Calculated properties

| formula | symmetry | case | functional | lattice parameter a [Å] | unit-cell parameter b [Å] | length of lattice vector c [Å] | D_calc [g cm⁻³] | ⟨d_NN⟩ [Å] | min. Pd–1NN distance [Å] |
|---|---|---|---|---|---|---|---|---|---|
| Pd5NiGe4 | Pm | -1.5% axial strain in the [100] direction | r²SCAN | 6.461 | 3.289 | 7.325 | 9.402 | 2.441 | 2.447 |